[r²SCAN+rVV10] monoclinic PaPS (#14): frequency of the softest optical mode at the Brillouin-zone center = 52 cm-1, highest optical phonon frequency for q → 0 including the nonanalytic term = 362 cm-1
[r²SCAN+D4] trigonal TeSe (#154): frequency of the softest optical mode at the Brillouin-zone center = 47 cm-1, highest optical phonon frequency for q → 0 including the nonanalytic term = 186 cm-1
[r²SCAN+rVV10] monoclinic Pb₂HgO₂F₂ (#12): frequency of the softest optical mode at the Brillouin-zone center = 43 cm-1, highest optical phonon frequency for q → 0 including the nonanalytic term = 650 cm-1, minimum eigenvalue of the static dielectric tensor = 8.07
[r²SCAN+D4] tetragonal LaBi₂O₄I (#123): frequency of the softest optical mode at the Brillouin-zone center = 52 cm-1, highest optical phonon frequency for q → 0 including the nonanalytic term = 511 cm-1, minimum eigenvalue of the static dielectric tensor = 15.49